With N12-SX, we obtain for C_N in Li₂UN₂ [P3̄m1] (1 in 18) a total spin moment per cell of 17 μ_B and a maximum site-projected spin moment of 1.801 μ_B. With rVV10, we obtain for Se_Ga⁰ (site 6 of 7) in Ga₇AlSe₈ [P3m1] (48-atom cell) (remark: doubtful: the moment doesn't fit the electron count, so bands are partly filled on this k-mesh) a total spin moment per cell of 0.808 μ_B and a maximum site-projected spin moment of 0.172 μ_B. Calculations on Fe_Cu in Cu₂CdSnTe₄ [I4̄2m] (1 in 8) with LDA (remark: doubtful: the run may have ended in a false, metastable or unconverged electronic or spin state) yield a total spin moment per cell of 0.000 μ_B and a maximum site-projected spin moment of 0.000 μ_B. With r²SCAN-L, we obtain for O_H (next to 2 K and 4 Rb) in Rb₃KH₄ [Pm3̄m] (1 in 16) (remark: doubtful: the moment doesn't fit the electron count, so bands are partly filled on this k-mesh) a total spin moment per cell of 0.837 μ_B and a maximum site-projected spin moment of 0.523 μ_B. Calculations on N_S in a sheet of Ga₂SeS (1 in 8) with GGA-PBEsol yield a total spin moment per cell of 1 μ_B and a maximum site-projected spin moment of 0.314 μ_B. With HSE, we obtain for La substituting for Ba (site 2 of 2) in Ba4TiRu3O12 [R-3m] (1 in 8) a total spin moment per cell of 7 μ_B and a maximum site-projected spin moment of 1.255 μ_B. Calculations on Li_Ni in nickel orthosilicate (Ni₂SiO₄) [Fd3̄m] (1 in 8) with GGA-PBEsol (remark: doubtful: the moment doesn't fit the electron count, so bands are partly filled on this k-mesh) yield a total spin moment per cell of 13.61 μ_B and a maximum site-projected spin moment of 1.575 μ_B. Calculations on Vac_Cd⁰ (site 4 of 6) in Cd₆SeTe₅ [P3m1] (36-atom cell) with LDA yield a total spin moment per cell of 0.082 μ_B and a maximum site-projected spin moment of 0.009 μ_B. With AK13, we obtain for a neutral O interstitial in CuMoO4 [Cmcm] (36-atom cell) a total spin moment per cell of 6 μ_B and a maximum site-projected spin moment of 0.679 μ_B. Calculations on Sc_Fe⁰ in ScBiFe₂O₆ [Amm2] (30-atom cell) with r²SCAN (remark: not the ground state) yield a total spin moment per cell of 25 μ_B and a maximum site-projected spin moment of 3.827 μ_B. Calculations on Vac_N⁰ (site 3 of 8) in Sc₄InGa₃N₈ [P3m1] (48-atom cell) with r²SCAN+rVV10 (remark: doubtful: the moment doesn't fit the electron count, so bands are partly filled on this k-mesh) yield a total spin moment per cell of 0.875 μ_B and a maximum site-projected spin moment of 0.067 μ_B. Calculations on a neutral Ba vacancy (site 2 of 2) in Ba3Ti2PbO9 [Amm2] (30-atom cell) with r²SCAN yield a total spin moment per cell of 2 μ_B and a maximum site-projected spin moment of 0.404 μ_B. Calculations on Zr_In in ZnInAlTe₄ [I4̄] (1 in 5) with r²SCAN yield a total spin moment per cell of 1 μ_B and a maximum site-projected spin moment of 0.631 μ_B. Calculations on Vac_Au⁰ (next to 3 As) in Sr₂Au₂PAs [P6̄m2] (24-atom cell) with GGA-PBEsol (remark: doubtful) yield a total spin moment per cell of 0.319 μ_B and a maximum site-projected spin moment of 0.034 μ_B. With rVV10, we obtain for Cl_O (3-fold site) in orthorhombic copper germanate (1 in 24) (remark: not the ground state) a total spin moment per cell of 7 μ_B and a maximum site-projected spin moment of 0.624 μ_B. Calculations on Cr_Mg (6-fold site) in Mg₃Nb₆O₁₁ [P3̄m1] (1 in 6) with DD-RSH-CAM (remark: doubtful) yield a total spin moment per cell of 2 μ_B.